Q: What does GGA-PBEsol give for Zn15Sn16BSb32 (P-4)?
A: The ρ is 5.73 g/cm^3, the E_compound − E_competing phases is 31 meV per atom and the density of states at the Fermi level is 0.11 per eV per atom.

Q: What does PBE0 give for orthorhombic TiY2O5?
A: The heat of formation is -3.6 eV atom⁻¹.

Task: estimate the HSE result for TiSnO4 (P-421m).
Answer: computed VBM–CBM gap 3.5 eV

Q: What does derived from HSE06, and from the study of doping limits (r2SCAN+rVV10, against HSE06's band edges) give for magnesium tin nitride (Pna21)?
A: The energy difference between the n-type and p-type doping limits is 1.66 eV.

Task: estimate the r²SCAN result for TaTi3N2 (P21/m).
Answer: shear modulus 128 GPa and Young's modulus of elasticity 322 GPa

Q: What does r2SCAN+rVV10 give for a (130)-oriented Ga2Mg5La surface (Immm)?
A: The electron work function is 3.7 eV.

Q: What does r2SCAN+rVV10 give for a (110)-oriented chalcopyrite magnesium germanium phosphide surface?
A: The depth of the conduction band minimum below the vacuum level in semilocal DFT is 3.93 eV and the IE (semilocal DFT) is 5.51 eV.

Task: estimate the r²SCAN result for TaZr2C3 (Pnma).
Answer: ρ 8.97 g/cm^3, E_compound − E_competing phases 21 meV per atom, cohesive energy per atom 7.95 eV atom⁻¹ and density of states at the Fermi level 0.23 per eV per atom